Simulation summary

r2SCAN predicts that an O atom (bonded to 2 In and 1 Ga; 3.93 Å from the defect) at interstitial H (charge -1; as a hydroxyl; nearest metals Ga at 2.3 Å, In at 2.5 Å, Ga at 2.6 Å, In at 2.8 Å and Ga at 2.9 Å) in amorphous phase of In-Ga-Zn-O with 1:2:1 cation stoichiometry (remark: such values missed their lab check; a learned potential made the glass; it may ionize in a larger cell; metals trap two of the electrons, and in HSE06 such forms are almost never as stable as charge +1; includes a lasting rearrangement of the glass) has a ¹⁷O quadrupole coupling C_Q (eQV_zz/h) of 4.58 MHz and a η_Q of 0.40.

LAK on r2SCAN geometries gives an O atom (bonded to 1 In, 2 Ga and 1 Zn; 2.74 Å from the defect) at interstitial H (charge -1; as a hydroxyl; nearest metals Zn at 2.4 Å, Zn at 2.5 Å, Ga at 2.5 Å, Zn at 2.8 Å and In at 3.1 Å) in amorphous phase of In-Ga-Zn-O with 1:3:2 cation stoichiometry (remark: such values missed their lab check; a learned potential made the glass; metals trap two of the electrons, and in HSE06 such forms are almost never as stable as charge +1; includes a lasting rearrangement of the glass) a ¹⁷O quadrupole coupling C_Q (eQV_zz/h) of -2.71 MHz.

HSE06 on r2SCAN geometries predicts that an O atom (bonded to 4 In; 3.59 Å from the defect) at an O vacancy holding one H (charge -1; as H on metal; the missing O was bonded to 3 In; nearest metals In at 1.4 Å, In at 1.9 Å, In at 2.3 Å, In at 3.1 Å and In at 3.8 Å) in glassy In₂O₃ (remark: such values missed their lab check; a learned potential made the glass; metals trap two of the electrons, and in HSE06 such forms are almost never as stable as charge +1) has a ¹⁷O quadrupole coupling C_Q (eQV_zz/h) of 2.58 MHz.

HSE06 on r2SCAN geometries predicts that an O atom (bonded to 2 In and 2 Zn at 1.95 to 2.32 Å) in amorphous phase of In-Ga-Zn-O with 4:2:3 cation stoichiometry (defect-free quenched configuration #5) (remark: such values missed their lab check; a learned potential made the glass) has a ¹⁷O quadrupole coupling C_Q (eQV_zz/h) of 1.98 MHz.

LAK on r2SCAN geometries gives an O atom (bonded to 2 In and 1 Ga; 2.82 Å from the defect) at interstitial H (charge -1; as a hydroxyl; nearest metals In at 2.4 Å, In at 2.4 Å, In at 2.5 Å, In at 2.9 Å and Ga at 3.0 Å) in amorphous In-Ga-Zn oxide (In:Ga:Zn = 4:1:1) (remark: such values missed their lab check; a learned potential made the glass; metals trap two of the electrons, and in HSE06 such forms are almost never as stable as charge +1; includes a lasting rearrangement of the glass) a ¹⁷O quadrupole coupling C_Q (eQV_zz/h) of 5.07 MHz.

HSE06 on r2SCAN geometries gives an O atom (of a hydroxyl; neighbours In at 2.15 Å (which has 6 O), In at 2.19 Å (6 O), In at 2.37 Å (5 O); H at 0.971 Å; 0.97 Å from the defect) at interstitial H (charge +1; as a hydroxyl; nearest metals In at 2.6 Å, In at 2.6 Å, In at 2.7 Å, In at 2.8 Å and Zn at 3.5 Å) in amorphous In-Ga-Zn oxide (In:Ga:Zn = 5:1:6) (remark: such values missed their lab check; a learned potential made the glass; includes a lasting rearrangement of the glass) a ¹⁷O quadrupole coupling C_Q (eQV_zz/h) of -6.81 MHz and a η_Q of 0.30.

r2SCAN predicts that an O atom (bonded to 1 Ga and 3 Zn; 2.93 Å from the defect) at an O vacancy (charge 0; the missing O was bonded to 2 Ga and 2 Zn; nearest metals Ga at 1.5 Å, Zn at 1.8 Å, Zn at 1.9 Å, Ga at 2.4 Å and Zn at 3.5 Å) in amorphous InGaZnO4 (cooled at 3 K/ps) (remark: such values missed their lab check; a learned potential made the glass) has a ¹⁷O quadrupole coupling C_Q (eQV_zz/h) of -3.90 MHz and a η_Q of 0.14.

HSE06 on r2SCAN geometries predicts that an O atom (neighbours Zn at 1.97 Å (which has 3 O), Zn at 1.97 Å (4 O), Zn at 1.98 Å (4 O), In at 2.13 Å (5 O); 3.66 Å from the defect) at an O vacancy holding one H (charge +1; as H on metal; the missing O was bonded to 1 In and 3 Zn; nearest metals Zn at 1.9 Å, Zn at 2.0 Å, In at 2.4 Å, Zn at 2.8 Å and Zn at 3.1 Å) in amorphous In-Zn-O with In:Zn = 1:5 (remark: such values missed their lab check; a learned potential made the glass) has a ¹⁷O quadrupole coupling C_Q (eQV_zz/h) of -3.02 MHz and a η_Q of 0.46.

r2SCAN predicts that an O atom (bonded to 4 Zn; 2.78 Å from the defect) at an O vacancy holding one H (charge -1; as H on metal; the missing O was bonded to 4 Zn; nearest metals Zn at 1.4 Å, Zn at 1.6 Å, Zn at 1.8 Å, Zn at 2.2 Å and Zn at 3.6 Å) in amorphous Ga-Zn-O with Ga:Zn = 1:5 (remark: such values missed their lab check; a learned potential made the glass; metals trap two of the electrons, and in HSE06 such forms are almost never as stable as charge +1) has a ¹⁷O quadrupole coupling C_Q (eQV_zz/h) of -2.21 MHz and a η_Q of 0.78.

r2SCAN with semicore states gives an O atom (bonded to 2 In and 2 Zn at 1.99 to 2.21 Å) in amorphous phase of In-Ga-Zn-O with 2:1:1 cation stoichiometry (defect-free quenched configuration #6) (remark: such values missed their lab check; a learned potential made the glass) a ¹⁷O quadrupole coupling C_Q (eQV_zz/h) of 4.54 MHz.

r2SCAN predicts that an O atom (bonded to 2 Ga and 1 Zn; 3.74 Å from the defect) at interstitial H (charge +1; as a hydroxyl; nearest metals Ga at 2.3 Å, Ga at 2.4 Å, Zn at 2.4 Å, Ga at 2.7 Å and Ga at 2.8 Å) in amorphous Ga-Zn-O with Ga:Zn = 5:1 (remark: such values missed their lab check; a learned potential made the glass) has a ¹⁷O quadrupole coupling C_Q (eQV_zz/h) of 5.25 MHz and a η_Q of 0.47.

r2SCAN predicts that an O atom (bonded to 3 Ga; 2.29 Å from the defect) at an O vacancy holding one H (charge +1; as H on metal; the missing O was bonded to 3 Ga; nearest metals Ga at 1.8 Å, Ga at 1.9 Å, Ga at 2.4 Å, Ga at 3.3 Å and Ga at 3.6 Å) in glassy Ga₂O₃ (remark: such values missed their lab check; a learned potential made the glass) has a ¹⁷O quadrupole coupling C_Q (eQV_zz/h) of 6.10 MHz and a η_Q of 0.28.

HSE06 on r2SCAN geometries gives an O atom (neighbours Zn at 1.85 Å (which has 3 O), Zn at 1.99 Å (4 O), In at 2.25 Å (6 O); 3.67 Å from the defect) at interstitial H (charge -1; as H on metal; nearest metals In at 1.8 Å, In at 2.5 Å, In at 2.9 Å, In at 3.2 Å and Zn at 3.3 Å) in amorphous phase of In-Ga-Zn-O with 2:1:3 cation stoichiometry (remark: such values missed their lab check; a learned potential made the glass; usually not the lowest form at this charge) a ¹⁷O quadrupole coupling C_Q (eQV_zz/h) of 5.44 MHz and a η_Q of 0.24.

LAK on r2SCAN geometries predicts that an O atom (bonded to 1 In and 4 Zn; to 1 In and 3 Zn without the defect; 3.47 Å from the defect) at an O vacancy (charge 0; the missing O was bonded to 2 In and 2 Zn; nearest metals In at 1.4 Å, Zn at 2.1 Å, In at 2.7 Å, Zn at 3.2 Å and Zn at 3.3 Å) in amorphous In-Zn-O with In:Zn = 1:3 (remark: such values missed their lab check; a learned potential made the glass; includes a lasting rearrangement of the glass) has a ¹⁷O quadrupole coupling C_Q (eQV_zz/h) of 2.86 MHz.

LAK on r2SCAN geometries gives an O atom (bonded to 3 Ga at 1.80 to 1.98 Å) in amorphous In-Ga-O with In:Ga = 1:5 (defect-free quenched configuration #1) (remark: such values missed their lab check; a learned potential made the glass) a ¹⁷O quadrupole coupling C_Q (eQV_zz/h) of 5.02 MHz.

HSE06 on r2SCAN geometries gives an O atom (bonded to 1 In and 2 Ga; 3.32 Å from the defect) at an O vacancy (charge +2; the missing O was bonded to 4 In; nearest metals In at 2.0 Å, In at 2.2 Å, In at 2.5 Å, Ga at 3.2 Å and In at 3.5 Å) in amorphous In-Ga-O with In:Ga = 1:2 (remark: such values missed their lab check; a learned potential made the glass; includes a lasting rearrangement of the glass; the sign means little, as η is near 1) a ¹⁷O quadrupole coupling C_Q (eQV_zz/h) of 4.49 MHz.

HSE06 on r2SCAN geometries gives an O atom (bonded to 2 In and 1 Ga; 3.79 Å from the defect) at interstitial H (charge +1; as a hydroxyl; nearest metals Ga at 2.7 Å, In at 2.8 Å, In at 2.8 Å, In at 2.8 Å and Zn at 2.9 Å) in amorphous phase of In-Ga-Zn-O with 3:1:2 cation stoichiometry (remark: such values missed their lab check; a learned potential made the glass; includes a lasting rearrangement of the glass) a ¹⁷O quadrupole coupling C_Q (eQV_zz/h) of 4.42 MHz.

LAK on r2SCAN geometries gives an O atom (bonded to 2 In and 1 Ga at 1.83 to 2.31 Å) in amorphous phase of In-Ga-Zn-O with 1:3:6 cation stoichiometry (defect-free quenched configuration #2) (remark: such values missed their lab check; a learned potential made the glass) a ¹⁷O quadrupole coupling C_Q (eQV_zz/h) of 4.15 MHz.

r2SCAN predicts that an O atom (bonded to 3 In; 3.99 Å from the defect) at an O vacancy holding one H (charge +1; as H on metal; the missing O was bonded to 3 In and 1 Ga; nearest metals Ga at 1.9 Å, In at 2.2 Å, In at 2.4 Å, In at 2.5 Å and Ga at 3.4 Å) in amorphous phase of In-Ga-Zn-O with 2:1:2 cation stoichiometry (remark: such values missed their lab check; a learned potential made the glass) has a ¹⁷O quadrupole coupling C_Q (eQV_zz/h) of 6.46 MHz and a η_Q of 0.06.

LAK on r2SCAN geometries gives an O atom (bonded to 3 In and 1 Zn at 1.99 to 2.24 Å) in amorphous phase of In-Ga-Zn-O with 3:1:1 cation stoichiometry (defect-free quenched configuration #1) (remark: such values missed their lab check; a learned potential made the glass) a ¹⁷O quadrupole coupling C_Q (eQV_zz/h) of 2.46 MHz.

HSE06 on r2SCAN geometries predicts that an O atom (bonded to 3 Ga and 1 Zn; to 2 Ga and 1 Zn without the defect; 2.13 Å from the defect) at an O vacancy holding one H (charge +1; as H on metal; the missing O was bonded to 3 Ga; nearest metals Ga at 1.8 Å, Ga at 2.0 Å, Ga at 2.3 Å, Zn at 3.2 Å and Ga at 3.3 Å) in amorphous Ga-Zn-O with Ga:Zn = 2:1 (remark: such values missed their lab check; a learned potential made the glass; the sign means little, as η is near 1) has a ¹⁷O quadrupole coupling C_Q (eQV_zz/h) of 3.98 MHz.

r2SCAN gives an O atom (bonded to 1 In, 1 Ga and 2 Zn; 3.42 Å from the defect) at an O vacancy (charge +2; the missing O was bonded to 1 In and 3 Zn; nearest metals Zn at 2.0 Å, Zn at 2.0 Å, Zn at 2.3 Å, In at 2.4 Å and In at 3.3 Å) in amorphous In-Ga-Zn oxide (In:Ga:Zn = 1:1:2) (remark: such values missed their lab check; a learned potential made the glass; includes a lasting rearrangement of the glass) a ¹⁷O quadrupole coupling C_Q (eQV_zz/h) of 3.09 MHz and a η_Q of 0.63.

r2SCAN gives an O atom (bonded to 3 In and 1 Ga at 1.89 to 2.33 Å) in amorphous In-Ga-O with In:Ga = 3:1 (defect-free quenched configuration #3) (remark: such values missed their lab check; a learned potential made the glass) a ¹⁷O quadrupole coupling C_Q (eQV_zz/h) of 2.18 MHz and a η_Q of 0.35.

HSE06 on r2SCAN geometries gives an O atom (bonded to 3 In at 2.02 to 2.16 Å) in amorphous In-Zn oxide (In:Zn = 1:1) (defect-free, quenched sample 1) (remark: such values missed their lab check; a learned potential made the glass) a ¹⁷O quadrupole coupling C_Q (eQV_zz/h) of 5.60 MHz.